First-principles data

Within r2SCAN+rVV10//rev-vdW-DF2, cyclo[CH(O)CHCHCHCH] adsorbed on W(110) (remark: the same calculation in rev-vdW-DF2 missed its lab check) is found to have a formation energy (gas-phase references: H2O, CH4, H2) of 3.55 eV.